DFT results

We ran r²SCAN on tetragonal CaAgCu2F8 (space group I-4, No. 82) and found that its formation energy per atom is -2.2 eV per atom.
We ran r2SCAN shifted to the HSE06 gap on monoclinic RbK2ZrF7 (space group Cm, No. 8) and found that its RI (long-wavelength limit) is 1.43, its optical dielectric constant is 2.04, its n at 589 nm is 1.43, its Δn(λ → ∞) is 0.002, its Δn at 589 nm is 0.002 and its constringence is 87.
When monoclinic lithium manganate (LiMn2O4) (space group C2/m, No. 12) is calculated with r2SCAN+U shifted to the HSE06 gap, the RI (long-wavelength limit) is 2.25, the optical dielectric constant is 5.05, the n at 589 nm is 2.40, the Δn(λ → ∞) is 0.184, the Δn at 589 nm is 0.191 and the E_onset (direct absorption, α = 1/μm) is 2.47 eV.
When Rb6ZnCl8 (space group R-3) is calculated with r2SCAN+rVV10, the shortest Zn–Cl bond length is 2.51 angstrom and the shortest Rb–Cl bond length is 3.20 angstrom.
When monoclinic Pb2Mn3O8 (space group C2/m, No. 12) is calculated with r2SCAN+U+rVV10 shifted to the HSE06 gap, the RI (long-wavelength limit) is 2.51, the optical dielectric constant is 6.28, the n at 589 nm is 2.75, the Δn(λ → ∞) is 0.090, the Δn at 589 nm is 0.102 and the E_onset (direct absorption, α = 1/μm) is 2.32 eV.
When ScCo3Al2 (space group P-3m1) is calculated with r²SCAN, the total magnetic moment per atom is 0.0 μ_B/atom.
When orthorhombic TiRhCu (space group Pnma, No. 62) is calculated with r²SCAN, the plasma frequency ωp is 3.11 eV, the root-mean-square Fermi velocity is 2.95 ×10⁵ m/s, the product of electrical resistivity ρ and carrier mean free path λ is 16.6 ×10⁻¹⁶ Ω m², the ħω_p,min is 2.87 eV, the ħω_p (max) is 3.25 eV and the ρ0λ along the best axis is 15.2 ×10⁻¹⁶ Ω m².
We ran r2SCAN+U+rVV10 on Cr2BrCl3 (space group Pm) and found that its maximum local spin magnetic moment μ_spin within a sphere is 3.45 Bohr magnetons.